crystal & space group & method & E_form [eV atom⁻¹] \\
\hline
K2CuAgHf2O6 & Amm2, orthorhombic & DFT-r2SCAN & -2.3 \\